First-principles data

crystal, space group, theory, result
Ba2MnAs2, Ibam, r2SCAN+rVV10, mean Bader basin volume V_Bader of Ba 29.6 Å^3; mean Bader basin volume V_Bader of Mn 14.2 Å^3; mean Bader basin volume V_Bader of As 39.4 Å^3
RuO4, C2/c, r2SCAN+rVV10, mean Bader basin volume V_Bader of Ru 11.0 Å^3; mean Bader basin volume V_Bader of O 15.2 Å^3
β-Dy, -, DFT (r2SCAN), mean Bader basin volume V_Bader of Dy 32.0 Å^3
Cu-Au-Al compound Cu3Au2Al, Cmmm, DFT (r2SCAN), mean Bader basin volume V_Bader of Cu 12.9 Å^3; mean Bader basin volume V_Bader of Au 18.7 Å^3; mean Bader basin volume V_Bader of Al 8.2 Å^3
kukharenkoite Ba2Ce(CO3)3F, -, r2SCAN+U, mean Bader basin volume V_Bader of Ba 23.4 Å^3; mean Bader basin volume V_Bader of Ce 16.9 Å^3; mean Bader basin volume V_Bader of C 3.2 Å^3; mean Bader basin volume V_Bader of O 14.2 Å^3; mean Bader basin volume V_Bader of F 14.7 Å^3
RhBe, Pm-3m, DFT (r2SCAN), mean Bader basin volume V_Bader of Rh 19.1 Å^3; mean Bader basin volume V_Bader of Be 2.0 Å^3
tantalum telluride TaTe3, P21/m, r2SCAN+rVV10, mean Bader basin volume V_Bader of Ta 15.3 Å^3; mean Bader basin volume V_Bader of Te 31.7 Å^3
Rb3ScSb2, Ibam, r2SCAN+rVV10, mean Bader basin volume V_Bader of Rb 34.0 Å^3; mean Bader basin volume V_Bader of Sc 14.3 Å^3; mean Bader basin volume V_Bader of Sb 66.2 Å^3
NiPt3Zn4, I4/mmm, DFT (r2SCAN), mean Bader basin volume V_Bader of Ni 12.2 Å^3; mean Bader basin volume V_Bader of Pt 18.3 Å^3; mean Bader basin volume V_Bader of Zn 10.4 Å^3
neodymium nickel germanide NdNiGe2, Cmcm, DFT (r2SCAN), mean Bader basin volume V_Bader of Nd 19.7 Å^3; mean Bader basin volume V_Bader of Ni 14.3 Å^3; mean Bader basin volume V_Bader of Ge 20.1 Å^3
Mn-Rh-Pt compound MnRh12Pt3, P4/mmm, DFT (r2SCAN), mean Bader basin volume V_Bader of Mn 9.9 Å^3; mean Bader basin volume V_Bader of Rh 13.9 Å^3; mean Bader basin volume V_Bader of Pt 15.7 Å^3
La3CoGe, P21/m, DFT (r2SCAN), mean Bader basin volume V_Bader of La 26.6 Å^3; mean Bader basin volume V_Bader of Co 21.6 Å^3; mean Bader basin volume V_Bader of Ge 33.6 Å^3